Computed values

Within PBEsol, Co3Pd5 (space group P4/mmm) (+3% biaxial strain in the (001) plane, other dimensions held) is found to have a magnetic moment of 1.0 μB per atom.

CuInO (space group Cmme) was studied in optB88-vdW, where its density of states within about 0.2 eV of the Fermi level equals 0.087 states/eV per atom.

Within HSE06+D3, carbon diselenide (space group Pnma) (8 GPa) is found to have a longest distance from C to its first shell of neighbours of 1.683 Å and a change in volume of -39.76 %.

Within BEEF-vdW, Nb$_{2}$TiZr$_{3}$Ge$_{4}$ (space group Amm2) (sheared by +4.5% between the [001] and [010] axes) is found to have a calculated band gap of 0.0 eV.

Within PBEsol, PtLaSbO$_{6}$ (space group P$\bar{3}$1c) is found to have a calculated band gap of 2.4 eV.

Within r2SCAN, In$_{4}$CuAg$_{3}$Te$_{8}$ (space group P$\bar{4}$) is found to have a volume of 33 Å³ per atom.

Mg$_{5}$CaAs$_{4}$ (space group P$\bar{3}$m1) was studied in PET-MAD-S 1.6 (machine-learned potential), where its volume equals 22 Å³ per atom.

Within PBEsol, TaMoTiC$_{3}$ (space group P3m1) (under uniaxial strain of -2% in the [0001] direction) is found to have a volume of 10 Å³ per atom.